Simulation summary

formula; space group; system; method; result; lab value
Na2CrO4 (sodium chromate); I-4; -; r2SCAN meta-GGA; "D_calc 2.53 g cm⁻³; energy relative to competing phases 87 meV per atom; cohesive energy per atom 4.41 eV per atom"; Na2CrO4 (Cmcm): density 2.72 g/cm³, cohesive energy 2950.1 kJ/mol, or 4.368 eV per atom (enthalpy of atomisation at 298 K)
In4Pt2Th5; Pbam; -; DFT (PBEsol); "D_calc 11.79 g cm⁻³; electronic density of states at the Fermi level N(EF) 0.73 per eV per atom"; -
RuO5P; C2/c; -; DFT (PBE); "D_calc 4.01 g cm⁻³; energy relative to competing phases -56 meV per atom; cohesive energy per atom 5.18 eV per atom"; -
Al2TlAsO6; Cmcm; -; r2SCAN+rVV10; "D_calc 5.22 g cm⁻³; energy relative to competing phases 75 meV per atom; cohesive energy per atom 5.26 eV per atom"; -
FeB2O3F2; Cmc2_1; -; r2SCAN+U; "D_calc 3.37 g cm⁻³; energy relative to competing phases 16 meV per atom"; -
TcWK2O6; P-6m2; -; r2SCAN meta-GGA; "D_calc 5.56 g cm⁻³; energy relative to competing phases 61 meV per atom; cohesive energy per atom 5.40 eV per atom"; -
CsKLaNbO5; P4/nmm; -; r2SCAN meta-GGA; "D_calc 5.01 g cm⁻³; energy relative to competing phases -10 meV per atom; cohesive energy per atom 5.80 eV per atom"; -
TlTcO4; I41/a; -; r2SCAN meta-GGA; "D_calc 5.66 g cm⁻³; energy relative to competing phases -123 meV per atom; cohesive energy per atom 4.75 eV per atom"; -
Si3H3OBr7·H2O; P1; -; r2SCAN+D4; D_calc 2.76 g cm⁻³; -
UIr2Si2; I4/mmm; -; r2SCAN meta-GGA; "D_calc 13.64 g cm⁻³; energy relative to competing phases -98 meV per atom; cohesive energy per atom 6.79 eV per atom; electronic density of states at the Fermi level N(EF) 0.38 per eV per atom"; -
TaLiS2; R3m; -; r2SCAN meta-GGA; "D_calc 6.67 g cm⁻³; cohesive energy per atom 5.29 eV per atom"; -
chalcopyrite copper aluminum disulfide; I-42d; -; r2SCAN meta-GGA; "D_calc 3.50 g cm⁻³; energy relative to competing phases -62 meV per atom; cohesive energy per atom 4.32 eV per atom"; density 3.47 g/cm³ (chalcopyrite)
Co16W6Si7; Fm-3m; -; r2SCAN meta-GGA; "D_calc 11.26 g cm⁻³; cohesive energy per atom 5.59 eV per atom; electronic density of states at the Fermi level N(EF) 0.768 per eV per atom"; -
Ba2NiRhO6; Fm-3m; -; r2SCAN+U; "D_calc 6.84 g cm⁻³; energy relative to competing phases 19 meV per atom"; -
Cs3H3P2O6; Cm; -; r2SCAN meta-GGA; "D_calc 3.51 g cm⁻³; cohesive energy per atom 4.22 eV per atom"; -
Co2NaF6; P1; -; r2SCAN+U; "D_calc 3.75 g cm⁻³; energy relative to competing phases 39 meV per atom"; -
PrMg2PdSn; I4/mmm; -; DFT (PBEsol); "D_calc 6.17 g cm⁻³; electronic density of states at the Fermi level N(EF) 0.49 per eV per atom"; -
MnCr2B4; Immm; -; DFT (PBEsol); "D_calc 6.18 g cm⁻³; electronic density of states at the Fermi level N(EF) 0.66 per eV per atom"; -
BeCrB; Pnma; NM calculation; r2SCAN meta-GGA; "D_calc 5.04 g cm⁻³; cohesive energy per atom 4.79 eV per atom; electronic density of states at the Fermi level N(EF) 0.48 per eV per atom"; -
HClO (hypochlorous acid); R-3; -; r2SCAN+D4; D_calc 1.38 g cm⁻³; -
MnSO4 (manganese sulfate); I4_1/amd; -; r2SCAN+U; "D_calc 3.76 g cm⁻³; energy relative to competing phases 45 meV per atom"; MnSO4 (α, Cmcm): density 3.47 g/cm³ (X-ray density, from lattice constants)
Ta2RuS2; I4/mmm; -; DFT (PBE); "D_calc 11.46 g cm⁻³; energy relative to competing phases 266 meV per atom; cohesive energy per atom 6.37 eV per atom; electronic density of states at the Fermi level N(EF) 0.36 per eV per atom"; -
CoSr2SbO6; R-3; NM calculation; r2SCAN meta-GGA; "D_calc 6.37 g cm⁻³; cohesive energy per atom 4.99 eV per atom"; -
Li2MnF6 (lithium hexafluoromanganate(IV)); P-3m1; -; r2SCAN meta-GGA; "D_calc 3.36 g cm⁻³; energy relative to competing phases 32 meV per atom; cohesive energy per atom 4.23 eV per atom"; -
NaBaPtP; Pnma; -; DFT (PBE); "D_calc 6.64 g cm⁻³; energy relative to competing phases 65 meV per atom; cohesive energy per atom 3.77 eV per atom; electronic density of states at the Fermi level N(EF) 0.10 per eV per atom"; -
SmCsSe2; P6_3/mmc; -; r2SCAN meta-GGA; "D_calc 5.40 g cm⁻³; energy relative to competing phases -88 meV per atom"; -
Nb2Tm4O11; Cm; -; DFT (PBE); "D_calc 8.12 g cm⁻³; energy relative to competing phases 39 meV per atom"; -
BeLiSb; P6_3mc; -; r2SCAN+rVV10; "D_calc 4.54 g cm⁻³; energy relative to competing phases 14 meV per atom; cohesive energy per atom 3.09 eV per atom"; -
Fe2CaGe2; I4/mmm; -; r2SCAN meta-GGA; "D_calc 5.79 g cm⁻³; energy relative to competing phases 64 meV per atom; cohesive energy per atom 4.12 eV per atom; electronic density of states at the Fermi level N(EF) 0.65 per eV per atom"; -
FeNiLa2O6; R-3; -; r2SCAN meta-GGA; "D_calc 6.98 g cm⁻³; energy relative to competing phases 1 meV per atom; cohesive energy per atom 6.06 eV per atom; electronic density of states at the Fermi level N(EF) 0.02 per eV per atom"; -
NpNiB4; I4/mmm; -; r2SCAN meta-GGA; "D_calc 9.30 g cm⁻³; energy relative to competing phases 387 meV per atom; cohesive energy per atom 5.80 eV per atom; electronic density of states at the Fermi level N(EF) 0.50 per eV per atom"; -
ScPdP; Pnma; -; r2SCAN meta-GGA; "D_calc 6.40 g cm⁻³; cohesive energy per atom 5.17 eV per atom; electronic density of states at the Fermi level N(EF) 0.03 per eV per atom"; -